First-principles data

monoclinic gallium sesquioxide, H_i-F_O, charge 0, on the O site with 3 Ga at 1.84 to 1.94 Å
functional: r²SCAN
remark: such values missed their lab check, which had only other elements
initial-state ΔBE(Ga 2p) vs. defect-free crystal (single atom at r = 1.5 Å from defect center): -0.05 eV
initial-state ΔBE(Ga 2p) vs. defect-free crystal (single atom at r = 2.2 Å from defect center): 0.44 eV
initial-state ΔBE(Ga 2p) vs. defect-free crystal (single atom at r = 2.6 Å from defect center): -0.30 eV
initial-state ΔBE(Ga 2p) vs. defect-free crystal (single atom at r = 3.0 Å from defect center): 0.23 eV
initial-state ΔBE(Ga 2p) vs. defect-free crystal (single atom at r = 4.2 Å from defect center): -0.24 eV